Calculated properties

RbSn16Si3Sb3 in R3m
functional: r2SCAN meta-GGA
E_form: 0.10 eV per atom

half-Heusler ZrIrSb
functional: r²SCAN+rVV10
E_form: -1.09 eV per atom